Computed values

Calculations on Sr2CuZn (Amm2) (lattice parameters set to Sr2IrZn values) with r²SCAN yield a room-temperature resistivity of 21.3 μΩ·cm. Calculations on CuGa2AsSe2 (I-4m2) with PBEsol yield an atomic volume of 21.9 Å3/atom. Calculations on W3MoAl2C2 (P3m1) (lattice parameters set to Nb3MoAl2C2 values) with r2SCAN+SOC yield an electronic DOS in a window of about ±0.2 eV centered on the Fermi energy of 0.658 states/eV per atom. Calculations on NiZn8 (I4/mmm) with r²SCAN yield a ρ_calc of 8.051 g cm⁻³, an average nearest-neighbor distance of 2.620 Å, a length of lattice vector a of 8.023 Å, a c of 3.728 Å and a mean bond length between the Zn site and its 12 nearest neighbours of 2.666 Å. Calculations on Sc3PtZn3Si2 (P-62m) with HSE06 yield a computed E_gap of 0.00 eV. With PBEsol, we obtain for HgZnTe2 (I-42d) (at 3 GPa) an atomic volume of 29.2 Å3/atom. With r2SCAN+rVV10, we obtain for BaCu2P4 (Fddd) a formation energy per atom of -0.37 eV per atom. Calculations on wurtzite-derived Mg2PN3 ((100) in-plane biaxial strain of +2%) with LDA yield an ε_∞ (isotropic average) of 4.245 and a long-wavelength refractive index n_∞ averaged over polarisation directions of 2.060. Calculations on V2MoN3 (R32) with PBEsol yield a longitudinal wave velocity of the polycrystalline aggregate of 9.804 km/s, a v_t (polycrystal) of 5.915 km/s and a Debye temperature from elastic constants of 939.9 K. With PBEsol, we obtain for PbCdSnTe3 (P3m1) an elastic stiffness constant C33 of 65.35 GPa, an elastic stiffness constant C44 of 24.23 GPa, a Poisson's ratio from the Hill-averaged bulk and shear moduli of 0.322, a longitudinal wave velocity of the polycrystalline aggregate of 3.172 km/s, a v_t (polycrystal) of 1.624 km/s and a Debye temperature from elastic constants of 173.5 K. Calculations on MgGeSe3 (R-3) with HSE06 yield a formation energy per atom of -0.56 eV per atom. Calculations on Ca2AlF8 (C2/m) with SevenNet-0 (machine-learned potential) (remark: without LO-TO splitting) yield a highest Γ-point phonon frequency of 543 cm^-1. With LDA, we obtain for Na2SrI4 (C2/m) a conduction-band effective mass of 0.56 m_0. With HSE12, we obtain for CdHfN2 (R-3m) an atomic volume of 12.5 Å3/atom. With r²SCAN, we obtain for MgCdHgCuO4 (Cm) a net magnetization of 0.13 μB per atom. Calculations on TaZrCN (P63mc) with MACE-MPA-0 (machine-learned potential) yield an elastic stiffness constant C44 of 89.90 GPa, a Poisson's ratio from the Hill-averaged bulk and shear moduli of 0.306, a longitudinal wave velocity of the polycrystalline aggregate of 6.451 km/s, a v_t (polycrystal) of 3.410 km/s and a Debye temperature from elastic constants of 500.4 K.